First-principles data

formula, symmetry, system, method, "resistivity times mean free path, ρλ (along c) [10⁻¹⁶ Ω m²]", energy relative to the unstrained cell [meV/atom], "uniaxial stress, positive in tension [GPa]"
PdNiGe, P4/nmm, "+1% uniaxial strain along [001], other dimensions held", r2SCAN meta-GGA, 31.88, 1.269, 2.929